Compound; Symmetry; Case; Functional; Result
Fe2Ni5Ir2; C2/m; 193Ir Mössbauer spectrum; DFT (r2SCAN); "Ir quadrupole splitting 1.06 mm/s; Vzz(Ir) 6.55 ×10²¹ V/m²; EFG asymmetry parameter η at the Ir site 0.57"
Al5Au2Sr; Immm, orthorhombic; Mössbauer hyperfine parameters of 197Au; DFT (r2SCAN); "Au quadrupole splitting -0.25 mm/s; Vzz(Au) -2.03 ×10²¹ V/m²; EFG asymmetry parameter η at the Au site 0.95"
IrRhO4; I41md, tetragonal; Mössbauer hyperfine parameters of 193Ir; DFT (r2SCAN); "Ir quadrupole splitting -3.15 mm/s; Vzz(Ir) -20.4 ×10²¹ V/m²; EFG asymmetry parameter η at the Ir site 0.12"
AuMn5Cl12; C2/m, monoclinic; Mössbauer hyperfine parameters of 197Au; r²SCAN+rVV10; "Au quadrupole splitting 1.86 mm/s; Vzz(Au) 17.5 ×10²¹ V/m²; EFG asymmetry parameter η at the Au site 0.02"
AuCoNb2; P4/mmm, tetragonal; Mössbauer hyperfine parameters of 197Au; DFT (r2SCAN); "Au quadrupole splitting -2.44 mm/s; Vzz(Au) -23.0 ×10²¹ V/m²; EFG asymmetry parameter η at the Au site 0.00"
Al15AuPt4La5; I4mm, tetragonal; Mössbauer hyperfine parameters of 197Au; DFT (r2SCAN); "Au quadrupole splitting 0.12 mm/s; Vzz(Au) 1.09 ×10²¹ V/m²; EFG asymmetry parameter η at the Au site 0.00"
PdIr2Ti; P4/mmm, tetragonal; Mössbauer hyperfine parameters of 193Ir; DFT (r2SCAN); "Ir quadrupole splitting 1.35 mm/s; Vzz(Ir) 8.50 ×10²¹ V/m²; EFG asymmetry parameter η at the Ir site 0.44"
Au3SbTe; R3m, rhombohedral; Mössbauer hyperfine parameters of 197Au; r²SCAN+rVV10; "Au quadrupole splitting -4.39 mm/s; Vzz(Au) -41.3 ×10²¹ V/m²; EFG asymmetry parameter η at the Au site 0.00"
IrRhNiNb; Pmmm, orthorhombic; Mössbauer hyperfine parameters of 193Ir; DFT (r2SCAN); "Ir quadrupole splitting 1.86 mm/s; Vzz(Ir) 11.5 ×10²¹ V/m²; EFG asymmetry parameter η at the Ir site 0.54"
Bi3AuO7; C2221; 197Au Mössbauer spectrum; DFT (r2SCAN); "Au quadrupole splitting 1.04 mm/s; Vzz(Au) 9.73 ×10²¹ V/m²; EFG asymmetry parameter η at the Au site 0.17"
AuLaBaSeS2; Cmcm, orthorhombic; Mössbauer hyperfine parameters of 197Au; r²SCAN+rVV10; "Au quadrupole splitting -1.56 mm/s; Vzz(Au) -13.0 ×10²¹ V/m²; EFG asymmetry parameter η at the Au site 0.91"
AuGaTe3; P-1; 197Au Mössbauer spectrum; r²SCAN+rVV10; "Au quadrupole splitting 2.54 mm/s; Vzz(Au) 23.4 ×10²¹ V/m²; EFG asymmetry parameter η at the Au site 0.35"
Al4Au4Ba3; I-43m, cubic; Mössbauer hyperfine parameters of 197Au; DFT (r2SCAN); "Au quadrupole splitting -2.46 mm/s; Vzz(Au) -23.2 ×10²¹ V/m²; EFG asymmetry parameter η at the Au site 0.00"
PtIrCo14; P4/mmm, tetragonal; Mössbauer hyperfine parameters of 193Ir; DFT (r2SCAN); "Ir quadrupole splitting -0.12 mm/s; Vzz(Ir) -0.78 ×10²¹ V/m²; EFG asymmetry parameter η at the Ir site 0.00"
AuCo2Zr2; P4/mbm, tetragonal; Mössbauer hyperfine parameters of 197Au; DFT (r2SCAN); "Au quadrupole splitting 3.25 mm/s; Vzz(Au) 30.7 ×10²¹ V/m²; EFG asymmetry parameter η at the Au site 0.00"
Mg4Pt3Au; R-3m; 197Au Mössbauer spectrum; DFT (r2SCAN); "Au quadrupole splitting 0.09 mm/s; Vzz(Au) 0.86 ×10²¹ V/m²; EFG asymmetry parameter η at the Au site 0.00"
IrMoTi2; P4/mmm, tetragonal; Mössbauer hyperfine parameters of 193Ir; DFT (r2SCAN); "Ir quadrupole splitting 3.76 mm/s; Vzz(Ir) 24.4 ×10²¹ V/m²; EFG asymmetry parameter η at the Ir site 0.00"
Pt2IrLa6Br3; C2/m, monoclinic; Mössbauer hyperfine parameters of 193Ir; r²SCAN+rVV10; "Ir quadrupole splitting -3.65 mm/s; Vzz(Ir) -22.3 ×10²¹ V/m²; EFG asymmetry parameter η at the Ir site 0.62"
IrPd2Te4; C2/m, monoclinic; Mössbauer hyperfine parameters of 193Ir; DFT (r2SCAN); "Ir quadrupole splitting -0.55 mm/s; Vzz(Ir) -3.39 ×10²¹ V/m²; EFG asymmetry parameter η at the Ir site 0.61"
AuPdMg6; I4/mmm, tetragonal; Mössbauer hyperfine parameters of 197Au; DFT (r2SCAN); "Au quadrupole splitting 0.52 mm/s; Vzz(Au) 4.92 ×10²¹ V/m²; EFG asymmetry parameter η at the Au site 0.00"
Au4Sc3Si4; Immm, orthorhombic; Mössbauer hyperfine parameters of 197Au; DFT (r2SCAN); "Au quadrupole splitting -1.06 mm/s; Vzz(Au) -9.88 ×10²¹ V/m²; EFG asymmetry parameter η at the Au site 0.31"
HoIrSi3; I4mm; 193Ir Mössbauer spectrum; DFT (r2SCAN); "Ir quadrupole splitting -1.46 mm/s; Vzz(Ir) -9.50 ×10²¹ V/m²; EFG asymmetry parameter η at the Ir site 0.00"
IrAlPtO6; P-31c, trigonal; Mössbauer hyperfine parameters of 193Ir; DFT (r2SCAN); "Ir quadrupole splitting 2.61 mm/s; Vzz(Ir) 16.9 ×10²¹ V/m²; EFG asymmetry parameter η at the Ir site 0.00"
GaIr2YB; Cmcm, orthorhombic; Mössbauer hyperfine parameters of 193Ir; DFT (r2SCAN); "Ir quadrupole splitting -2.84 mm/s; Vzz(Ir) -18.4 ×10²¹ V/m²; EFG asymmetry parameter η at the Ir site 0.12"
SnAuBa2; P4/mmm, tetragonal; Mössbauer hyperfine parameters of 197Au; DFT (r2SCAN); "Au quadrupole splitting 0.22 mm/s; Vzz(Au) 2.12 ×10²¹ V/m²; EFG asymmetry parameter η at the Au site 0.00"
AuPd2Sc2; C2/c, monoclinic; Mössbauer hyperfine parameters of 197Au; DFT (r2SCAN); "Au quadrupole splitting 1.61 mm/s; Vzz(Au) 14.7 ×10²¹ V/m²; EFG asymmetry parameter η at the Au site 0.44"
Th3Au2Si4; C2/m; 197Au Mössbauer spectrum; DFT (r2SCAN); "Au quadrupole splitting 0.85 mm/s; Vzz(Au) 7.43 ×10²¹ V/m²; EFG asymmetry parameter η at the Au site 0.69"
Y3MgCuAu2In2; Amm2; 197Au Mössbauer spectrum; DFT (r2SCAN); "Au quadrupole splitting 2.26 mm/s; Vzz(Au) 20.4 ×10²¹ V/m²; EFG asymmetry parameter η at the Au site 0.53"
IrIn2O6; P42/mnm, tetragonal; Mössbauer hyperfine parameters of 193Ir; DFT (r2SCAN); "Ir quadrupole splitting -6.25 mm/s; Vzz(Ir) -38.7 ×10²¹ V/m²"
AuCuY; Cmcm, orthorhombic; Mössbauer hyperfine parameters of 197Au; DFT (r2SCAN); "Au quadrupole splitting -1.92 mm/s; Vzz(Au) -18.1 ×10²¹ V/m²; EFG asymmetry parameter η at the Au site 0.01"
PdIrSc2; P4/mmm, tetragonal; Mössbauer hyperfine parameters of 193Ir; DFT (r2SCAN); "Ir quadrupole splitting 0.82 mm/s; Vzz(Ir) 5.32 ×10²¹ V/m²; EFG asymmetry parameter η at the Ir site 0.00"
Au2Ba5N2; C2/m, monoclinic; Mössbauer hyperfine parameters of 197Au; r²SCAN+rVV10; "Au quadrupole splitting -1.25 mm/s; Vzz(Au) -11.7 ×10²¹ V/m²; EFG asymmetry parameter η at the Au site 0.20"